Simulation summary

Zn3AlAsS3 [#160]
functional: r²SCAN
V/N: 20.4 Å³/atom

TiP [F-43m]
functional: r²SCAN
total magnetic moment per atom: 0.00 μ_B/atom

YSc2Te [#63]
functional: r²SCAN
V/N: 25.6 Å³/atom

Mg3RhSn [#63], (112) surface
functional: GGA-PBEsol
surface energy σ: 1.04 J/m2

HgZn2Te3 [#9]
functional: HSE
calculated bandgap energy: 1.33 eV

Mn5Si3O12 [#88]
functional: r2SCAN+U (on a learned potential's structures, which DFT didn't relax again where its forces were small, with any size correction from that potential's own relaxations)
remark: here with no correction for the supercell's size
3D migration barrier of interstitial H: 0.721 eV

Dy2NiIr [P21/m]
functional: r²SCAN
mass density: 11.70 g/cm^3
energy above the lowest-energy combination of other phases: 17 meV atom⁻¹
electronic DOS g(EF): 0.48 per eV per atom

dolomite-type barium titanium borate
functional: r²SCAN
electron polaron level depth (E_CBM − ε_pol): 1.53 eV
electron self-trapping energy: 0.65 eV
E_CBM − E_level for an electron self-trapped on titanium: 1.53 eV

Sc4V23PtGe24 [C2]
functional: r²SCAN
total magnetic moment per atom: 0.01 μ_B/atom

Ba8Ge7O21(SO3) [#1]
functional: HSE
total magnetic moment per atom: 0.00 μ_B/atom

BiAsTe3 [#11], start: r²SCAN
functional: G₀W₀@r2SCAN
lowest direct Eg^QP (G0W0 from r2SCAN): 1.06 eV
ΔEg (direct minus fundamental, G0W0 from r²SCAN): 0.20 eV

Nb2MnFe3 [#194], (11-23) surface
functional: r²SCAN
surface energy σ: 2.69 J/m2

AgRu(SO4)2 [#12]
functional: r²SCAN
mass density: 4.37 g/cm^3
energy above the lowest-energy combination of other phases: -9 meV atom⁻¹
cohesive energy: 4.31 eV/atom

stannite Cu2HgGeS4
functional: r²SCAN
mass density: 5.52 g/cm^3
energy above the lowest-energy combination of other phases: -1 meV atom⁻¹
cohesive energy: 3.37 eV/atom
experimental value: density = 5.5339 g/cm³ (low-temperature tetragonal, calculated from X-ray cell)

BaMgO2 [P4/mmm]
functional: r²SCAN
mass density: 4.81 g/cm^3
energy above the lowest-energy combination of other phases: 680 meV atom⁻¹
cohesive energy: 4.54 eV/atom

CsSnTeSe2 [#2]
functional: r2SCAN+rVV10
G-modulus: 9 GPa
Young's modulus E: 23 GPa